First-principles data

| Formula | System | Theory | Remark | E(TS) − E(adsorbed state) [eV] | Energy of the TS referenced to the separated reactants [eV] | Overall energy barrier (largest energy rise from any state to any later state) [eV] |
|---|---|---|---|---|---|---|
| 4H-SiC(000-1), with one F on each top C atom | etch step F2(g) → F (near the surface, with no covalent bond to it) + F (on its neighbour Si), with the surface's C-Si parted (the first reaction of F2 near the C-Si back bond of (*Si)3CF), surface area of 0.98 nm² per cell | HSE06-D3(BJ)//r2SCAN+rVV10 | r2SCAN+rVV10 missed its lab check on barriers; another bond may react more easily; on the hexagonally stacked one of this polytype's two terraces | 1.85 | 1.81 | 1.85 |